Simulation summary

Compound  Space group  System  Functional  Result  experiment
SrCu6F8  R-3  -  HSE06  calculated direct gap E_g,dir 1.957 eV  -
LaF2I  R-3m  -  DD-r²SCANH  calculated direct gap E_g,dir 5.804 eV  -
TiGa4O8  C2/m  +4.5% shear deformation between [001] and [010]  SG4  calculated direct gap E_g,dir 2.530 eV  -
Cs2LiNF6  Fm-3m  at 3 GPa  HSE06  calculated direct gap E_g,dir 4.333 eV  -
MgSiO3  P21/c  +3% biaxial strain in the (100) plane  r²SCAN  calculated direct gap E_g,dir 5.513 eV  unstrained MgSiO3 (enstatite, Pbca): band gap 8.8 eV (300 K, normal-incidence specular reflectance)
HfZr3S3Se5  Cm  -  HSE06+D3(BJ)  calculated direct gap E_g,dir 1.225 eV  -
ZrLi4S4  I-42m  -  r²SCAN  calculated direct gap E_g,dir 3.695 eV  -
SnPb2Mg2Se5  I4/mmm  at p = 2 GPa  GGA-PBEsol  calculated direct gap E_g,dir 0.199 eV  -
ZrTlAg3S4  P-43m  -  DD-PBE0  calculated direct gap E_g,dir 3.684 eV  -
PbH3Br  Cmc2_1  at p = 7.5 GPa  rev-vdW-DF2  calculated direct gap E_g,dir 2.920 eV  -
Tl2H4AsPO8  C2  -  DD-r²SCANH  calculated direct gap E_g,dir 7.139 eV  -
zinc sulfide  P6_3mc  +2.4% uniaxial deformation along [11-20], cell otherwise fixed  GLLB-SC  calculated direct gap E_g,dir 3.475 eV  unstrained ZnS (zincblende, F-43m): band gap 3.54 eV (300 K, direct)
Sc2Ba2O5  P4/mmm  -  r²SCAN  calculated direct gap E_g,dir 1.908 eV  -
Hg2PbZn3S6  P1  at the lattice parameters of Zn3CdHg2S6  HSE06  calculated direct gap E_g,dir 2.222 eV; modulus of rigidity (Hill average) 13.53 GPa; modulus of elasticity (Hill average) 38.28 GPa; VRH Poisson's ratio 0.415; longitudinal sound speed in the polycrystalline material 3.906 km/s; polycrystalline shear wave velocity 1.491 km/s  -
C14H9I  Pnma  at p = 6 GPa  vdW-DF2  calculated direct gap E_g,dir 2.112 eV  -
LaFBr2  R3m  at the lattice parameters of LaFI2  vdW-DF-cx  calculated direct gap E_g,dir 3.700 eV  -
Te2SeSO8  Cm  -  evGW0@r²SCAN  calculated direct gap E_g,dir 4.944 eV  -
cubic tin dioxide  Pa-3  +2.25% shear deformation between [110] and [001]  HSE06  calculated direct gap E_g,dir 2.695 eV; strain energy 2.188 meV/atom; shear stress 2.814 GPa  unstrained SnO2 (P42/mnm): band gap 3.6 eV (bulk)
Ag2ScNaCl6  R3  at p = 6 GPa  HSE06  calculated direct gap E_g,dir 4.634 eV; direction-averaged hole mass m_h (harmonic mean) 4.665 mₑ  -
SnHgSe  R3m  -  HSE06  calculated direct gap E_g,dir 1.603 eV  -
C7H8N4O  P2_1  -  r²SCAN+D3(BJ)  calculated direct gap E_g,dir 3.928 eV  -
Sn6H18F2N2Pd  C2/m  at p = 6 GPa  optB88-vdW  calculated direct gap E_g,dir 1.742 eV  -
CB4Cl6O  R3m  at p = 0.5 GPa  optB88-vdW  calculated direct gap E_g,dir 4.142 eV  -
ScGeSbSe4  R3m  -  SCAN  calculated direct gap E_g,dir 0.321 eV  -